{"formula": "Mn2OCl2", "sg": "I-4m2, #119", "xc": "r2SCAN+U+rVV10", "maximum spin polarization of the current over all directions [%]": 0.0, "maximal altermagnetic spin-splitting energy [eV]": 0.00, "avg. altermagnetic splitting ΔE_avg [eV]": 0.000, "altermagnetic (AM) stabilisation energy ΔE = min(E_non-AM) − min(E_AM) [meV per magnetic atom]": -1.9}
{"formula": "CoO", "sg": "P42/mnm", "xc": "r2SCAN+U", "maximum spin polarization of the current over all directions [%]": 0.0, "maximal altermagnetic spin-splitting energy [eV]": 0.00, "avg. altermagnetic splitting ΔE_avg [eV]": 0.000, "altermagnetic (AM) stabilisation energy ΔE = min(E_non-AM) − min(E_AM) [meV per magnetic atom]": -17.3}